Computed values

Task: estimate the r2SCAN molecular dynamics result for one impact of a neutral 25 eV Ar atom on initially bare Si(100), with buckled dimers (p(2×2)), after adding 13.5 F per nm² (incident along the normal, aimed at a point 0.1 Å from the middle of the widest gap between the top atoms, on a line that passes 1.44 Å from F 0.5 Å below the top and 0.89 Å from Si 3.5 Å below the top, slab at 0 K, depths below the host's highest atom, negative above it) (remark: one trajectory, not a mean).
Answer: potential energy change at 672.5 fs 8.08 eV

Task: estimate the r2SCAN molecular dynamics result for the recoil ejection of NH2 from the surface of β-phase Si₃N₄(0001) functionalized with 6.0 NH₂ nm⁻² and 6.0 NH nm⁻² (single trajectory, recoil energy 5.573 eV, whole NH₂ group kicked along the outward surface normal, 1 N–Si bond to the surface, group's N atom 0.86 Å below the topmost atom, 1.50 nm² cell, 0 K).
Answer: potential energy change at 6.61 fs 1.32 eV, potential energy change at 14.99 fs 2.90 eV, potential energy change at 26.63 fs 4.08 eV, potential energy change at 44.63 fs 4.73 eV, potential energy change at 67.13 fs 4.75 eV and potential energy change at 95.63 fs 4.89 eV